DFT results

| compound | symmetry | system | functional | result |
|---|---|---|---|---|
| TiGaB | P-6m2 | +1% biaxial strain in the (0001) plane, other dimensions held | MACE-MPA-0 (machine-learned potential) | lowest zone-centre optic mode frequency (negative when imaginary) 149.8 cm⁻¹ |
| monoclinic SnZrS₂Te₂ | Cm | - | rVV10 | ΔH_f -0.74 eV atom⁻¹ |